1. loss of one H atom from adsorbed Ir(CH₂CHCH₂)₃ to the Ir(100) surface, leaving Ir(CH₂CHCH₂)₂(CH₂CHCH)* and H*: harmonic transition-state theory on r2SCAN+rVV10//rev-vdW-DF2 (remark: the same calculation in rev-vdW-DF2 missed its lab check on barriers) log10 k_fwd (s⁻¹) at 200 °C 9.2, log10 k_fwd (s⁻¹) at 300 °C 10.0, log10 k_fwd (s⁻¹) at 400 °C 10.5, 300 °C reverse rate constant per site at unit coverages, log10(k/s⁻¹) -26.9, log10 of the fraction of gas-phase collisions with the surface that lead to reaction at 300 °C 0.0